compound  symmetry  case  functional  remark  result
Sr2O5I  C2  (001) surface, 16.9 Å film  BEEF-vdW  -  work function 3.92 eV
monoclinic Ag$_5$Cu$_4$  C2/m, No. 12  -  r2SCAN+rVV10  -  density of states within about 0.4 eV of the Fermi energy 0.287 states/eV per atom
tetragonal LaMn$_2$Al$_2$C  P4/mmm, No. 123  neutral Al-site vacancy, calculated in a cell of 24 atoms  r2SCAN meta-GGA  doubtful: the cell may not be fully relaxed  density of states within about 0.4 eV of the Fermi energy 0.540 states/eV per atom; spin polarisation of the electronic states near the Fermi level 15.13 %; total magnetization of the cell 20.38 Bohr magnetons; max. atomic spin moment m$_s$ 2.759 Bohr magnetons
tetragonal ZrIrPtZn  I$\bar{4}$m2, No. 119  (100) surface, 4.1 Å slab  r2SCAN meta-GGA  -  calculated electronic band gap 0.00 eV
orthorhombic Hf$_2$TiNbSi$_8$  C222, No. 21  -  optPBE-vdW  -  density of states within about 0.4 eV of the Fermi energy 0.278 states/eV per atom
tetragonal V$_2$W  I4/mmm, No. 139  Cr incorporated on the vanadium sublattice, substituted fraction x = 1/18  GGA-PBEsol  -  density of states within about 0.4 eV of the Fermi energy 1.119 states/eV per atom
LaYAgZn  F-43m  (110) surface, 7.7 Å film  HSE06 hybrid DFT  doubtful: it includes the strain energy of another functional's geometry  E$_{surf}$ 0.94 J/m²
trigonal BaBePH  P3m1, No. 156  -  GGA-PBEsol  -  formation enthalpy -0.72 eV per atom
tetragonal AgSn$_4$  P4/nbm, No. 125  (101) surface, 4.4 Å slab  SOGGA  doubtful: it includes the strain energy of another functional's geometry  E$_{surf}$ 0.61 J/m²
tetragonal CoPt$_4$Ni  P4/mmm, No. 123  (110) surface, 7.7 Å slab  GGA-PBEsol  -  density of states within about 0.2 eV of the Fermi energy 1.382 states/eV per atom; spin polarisation of the electronic states near the Fermi level -38.25 %; max. atomic spin moment m$_s$ 2.034 Bohr magnetons
tetragonal BaRh$_2$GeP  I4mm, No. 107  (100) surface, 6.0 Å slab  HSE12s+SOC  -  work function 3.35 eV
orthorhombic TaVSe$_5$  Pmn2$_1$, No. 31  -  rev-vdW-DF2  -  cell volume per atom 30.4 Å3/atom
cubic Ag$_4$TeO$_4$S  P2$_1$3, No. 198  -  MACE-MPA-0 (machine-learned potential)  -  formation enthalpy -0.78 eV per atom
orthorhombic La$_2$SnO$_5$  Pbam, No. 55  Ga incorporated on the Sn sublattice, substituted fraction x = 1/4  DD-PBE0  -  calculated largest spacing between adjacent energy levels near the Fermi level 2.949 eV; calculated gap between the highest occupied and lowest unoccupied levels 0.000 eV; total magnetization of the cell 1 Bohr magnetons; max. atomic spin moment m$_s$ 0.224 Bohr magnetons
monoclinic NbW$_3$SSe$_7$  Pm, No. 6  neutral Se-site vacancy (site 2 of 7), 24-site supercell, all Δμ = 0 relative to the elemental phases  rVV10  -  formation energy 3.05 eV
trigonal SrInGeH  P3m1, No. 156  -  GGA-PBEsol  -  elastic stiffness constant C$_{44}$ 34.04 GPa; ν$_{VRH}$ 0.207; longitudinal wave speed c$_L$ in a polycrystal 4.079 km/s; speed of sound (shear waves, polycrystal) 2.479 km/s; Debye temperature from elastic constants 295.2 K